compound; symmetry; theory; total magnetic moment per atom [Bohr magnetons per atom]
CuSe3O9; Cc; r²SCAN; 0.08
RbBiNiBr6; P312; r²SCAN+U+rVV10; 0.22